Within r²SCAN+rVV10, one Li atom on a free-standing octahedral (1T) PtSe2 monolayer missing one Se atom from the upper face and a nearest Se atom from the lower face (remark: this method missed its lab check; may not be converged) is found to have an energy relative to the free atom (at the transition state for passing through) of -2.11 eV, an energy relative to bulk Li (at the transition state for passing through) of -0.49 eV and an energy relative to an adatom on the pristine sheet (at the transition state for passing through) of -0.02 eV.
Within RPBE on r²SCAN+rVV10 geometries, an Zn atom adsorbed on free-standing defective graphene with a tetravacancy, one C and its first-neighbour shell being absent (remark: the same calculation in r2SCAN+rVV10 missed its lab check; a lower path may be missing) is found to have an energy relative to the free atom (at the transition state for passing through) of 1.83 eV and an energy relative to an adatom on the pristine sheet (at the transition state for passing through) of 1.73 eV.
Within rev-vdW-DF2 on r²SCAN+rVV10 geometries, Ni adatom on freestanding 1H-MoS2 (monolayer) with one Mo atom substituted by Nb (remark: the same calculation in r2SCAN+rVV10 missed its lab check; the path crosses beside the opening) is found to have an energy relative to the free atom (at the transition state for passing through) of -0.58 eV and an energy relative to an adatom on the pristine sheet (at the transition state for passing through) of 2.84 eV.
Sn adatom on porous free-standing graphene lacking one six-atom ring, the 6 dangling-bond edge atoms each capped by one F was studied in r²SCAN+rVV10 (remark: this method missed its lab check; the highest hop lies on one face, not in the crossing), where its energy relative to the free atom (at the transition state for passing through) equals 0.07 eV, its energy relative to bulk Sn (at the transition state for passing through) equals 3.46 eV and its energy relative to an adatom on the pristine sheet (at the transition state for passing through) equals 0.54 eV.
Within r²SCAN+rVV10, single tungsten adatom on suspended monolayer WSe2 (1H polytype) without defects (remark: this method missed its lab check) is found to have an energy relative to the free atom (at the transition state for passing through) of -0.73 eV and an energy relative to bulk W (at the transition state for passing through) of 7.63 eV.
Within r²SCAN+rVV10, one V atom on defect-free freestanding single-layer 1T-HfS2 (remark: this method missed its lab check; the saddle is unconfirmed; an electronic state is unsure; may not be converged) is found to have an energy relative to the free atom (at the transition state for passing through) of -0.39 eV and an energy relative to bulk V (at the transition state for passing through) of 4.52 eV.
one H atom on free-standing monolayer h-BN with a divacancy was studied in rev-vdW-DF2 on r²SCAN+rVV10 geometries (remark: r2SCAN+rVV10 missed the one such barrier measured; partly strain, at r2SCAN+rVV10's lattice constant), where its energy relative to the free atom (at the transition state for passing through) equals -4.50 eV, its energy relative to ½ H2 (at the transition state for passing through) equals -2.08 eV and its energy relative to an adatom on the pristine sheet (at the transition state for passing through) equals -4.43 eV.
one Nb atom on free-standing monolayer 1H-MoS2 with O in place of one S of the upper face was studied in r²SCAN+rVV10 (remark: this method missed its lab check), where its energy relative to the free atom (at the transition state for passing through) equals -0.77 eV, its energy relative to bulk Nb (at the transition state for passing through) equals 6.00 eV and its energy relative to an adatom on the pristine sheet (at the transition state for passing through) equals 1.89 eV.
Within r²SCAN+rVV10, single tin adatom on suspended monolayer MoTe2 (1H polytype) without defects (remark: this method missed its lab check; the top is a crossing of two electronic states) is found to have an energy relative to the free atom (at the transition state for passing through) of 1.16 eV and an energy relative to bulk Sn (at the transition state for passing through) of 4.55 eV.
one Ta atom on free-standing monolayer InSe with one Se vacancy in the upper face was studied in RPBE on r²SCAN+rVV10 geometries (remark: the same calculation in r2SCAN+rVV10 missed its lab check; may not be converged), where its energy relative to the free atom (at the transition state for passing through) equals -3.36 eV and its energy relative to an adatom on the pristine sheet (at the transition state for passing through) equals 0.94 eV.
Within RPBE on r²SCAN+rVV10 geometries, Cr adatom on a free-standing 1T-SnS2 monolayer containing a single top-layer S vacancy (remark: the same calculation in r2SCAN+rVV10 missed its lab check) is found to have an energy relative to the free atom (at the transition state for passing through) of -2.08 eV and an energy relative to an adatom on the pristine sheet (at the transition state for passing through) of 0.84 eV.
Fe adatom on porous free-standing graphene lacking one six-atom ring, the 6 dangling-bond edge atoms each capped by one H was studied in RPBE on r²SCAN+rVV10 geometries (remark: the same calculation in r2SCAN+rVV10 missed its lab check; a lower path may be missing), where its energy relative to the free atom (at the transition state for passing through) equals 0.68 eV and its energy relative to an adatom on the pristine sheet (at the transition state for passing through) equals 0.65 eV.